Computed values

Compound	Space group	Case	Method	Remark	Result
Mg2RhGa	P63/mmc	-	HSE06	-	electronic density of states near the Fermi level (within about 0.4 eV) 0.455 states/eV per atom
triclinic Ag₄Al₇	P1	zinc dopant on a silver site (site 2 of 4), 1 out of 12	r²SCAN+SOC	-	electronic density of states near the Fermi level (within about 0.4 eV) 0.281 states/eV per atom
Ta2Ru3Co3	P4mm	neutral Ru vacancy (next to 4 Co, 4 Ru and 4 Ta), 32-atom cell	TPSS	-	electronic density of states near the Fermi level (within about 0.4 eV) 1.109 states/eV per atom
cubic NbCr₄Ga	F4̄3m	neutral antisite chromium on the gallium sublattice, 24 atoms per supercell	BLYP+SOC	-	electronic density of states near the Fermi level (within about 0.4 eV) 0.828 states/eV per atom; net spin magnetic moment per cell 1.571 μ_B; maximum local spin moment 1.697 μ_B; largest orbital moment magnitude on any atom 0.051 μ_B
cubic PtAg₃	Pm3̄m	cadmium dopant on a silver site, 1 out of 24	r²SCAN	doubtful: the k-mesh, or the interpolation on it, may be too coarse	electronic density of states near the Fermi level (within about 0.4 eV) 0.257 states/eV per atom
monoclinic Ca₃Ni₂Sn₄	C2/m	-	HSE06	-	electronic density of states near the Fermi level (within about 0.4 eV) 0.381 states/eV per atom
tetragonal TiPdSi₂	P4/mmm	gallium dopant on a palladium site, 25% Ga doping	optB88-vdW	-	electronic density of states near the Fermi level (within about 0.4 eV) 0.500 states/eV per atom
tetragonal Hf₃Ge₂	P4/mbm	sodium dopant on a hafnium site (4-fold site), 1 out of 18	HSE06	-	electronic density of states near the Fermi level (within about 0.4 eV) 0.421 states/eV per atom
rhombohedral La₃Ag₂Al₇	R3̄m	neutral aluminum-site vacancy (6-fold site), 48 atoms per supercell	r²SCAN+D4	-	electronic density of states near the Fermi level (within about 0.4 eV) 0.427 states/eV per atom
orthorhombic Sn₂Si₂CGe₃	Cmm2	-	optB88-vdW	-	electronic density of states near the Fermi level (within about 0.4 eV) 0.056 states/eV per atom
SrMgIrGe2	I-4m2	Pb substituting for Ge, 1 in 10	r²SCAN	-	electronic density of states near the Fermi level (within about 0.4 eV) 0.530 states/eV per atom
D022 NbAl₃	-	indium dopant on a niobium site, 20% In doping	HSE06	-	electronic density of states near the Fermi level (within about 0.4 eV) 0.336 states/eV per atom